Computed values

With r2SCAN+rVV10, we obtain for t-phase HfO2 (P42/nmc) with 6.25% Pb (cation-site basis) and 3.12% compensating O vacancies (O-site basis) (zero stress, one Hf30Pb2O62 special quasirandom structure (SQS)) (remark: the tetragonal cell is distorted, and is tetragonal only on average) a mean Bader net atomic charge on lead of 1.41 e, a mean Bader net atomic charge on hafnium of 2.73 e and a mean Bader net atomic charge on oxygen of -1.37 e.
Calculations on Pb-substituted m-phase Hf0.5Zr0.5O2 (P21/c) with a Pb cation fraction of 9.38% and a compensating O-vacancy fraction of 4.69% (zero stress, one Zr15Hf14Pb3O61 special quasirandom structure (SQS)) with r2SCAN+rVV10 yield a mean Bader net atomic charge on lead of 1.38 e, a mean Bader net atomic charge on hafnium of 2.71 e, a mean Bader net atomic charge on zirconium of 2.68 e and a mean Bader net atomic charge on oxygen of -1.35 e.
With r2SCAN+rVV10, we obtain for antipolar orthorhombic (Pbca) HfO2 with Pb on 3.12% of the cation sites and compensating vacancies on 1.56% of the O sites (stress-free, one quasi-random Hf31PbO63 cell) a mean Bader net atomic charge on lead of 1.37 e, a mean Bader net atomic charge on hafnium of 2.73 e and a mean Bader net atomic charge on oxygen of -1.36 e.
Calculations on antipolar orthorhombic (Pbca) ZrO2 with Pb on 3.12% of the cation sites and compensating vacancies on 1.56% of the O sites (stress-free, one quasi-random Zr31PbO63 cell) with r2SCAN+rVV10 yield a mean Bader net atomic charge on lead of 1.37 e, a mean Bader net atomic charge on zirconium of 2.69 e and a mean Bader net atomic charge on oxygen of -1.34 e.